DFT results

## V_O with added H near the a-Al2O3/a-In3GaZn2O8 interface, z = 0.4 Å into amorphous Al2O3, with z = 0 at interface 2
HISS results
remark: one site in one model; a metastable level in HSE06; the passivant doesn't stay bonded at the defect; includes a wider rearrangement of the stack; the same calculation in HSE06 missed its lab check
ε(+2/+1) − E_VBM, a-In3GaZn2O8: 1.84 eV

## an O vacancy near the interface of amorphous HfO2 on amorphous In3GaZn2O8, 2.8 Å into the amorphous In3GaZn2O8 from interface 2, at a site bonded to 3 In + 1 Zn
TASK results
remark: one site in one model; a metastable level in HSE06; the glass itself may hold the carrier; the same calculation in HSE06 missed its lab check
ε(+1/0) − E_VBM, a-In3GaZn2O8: 1.35 eV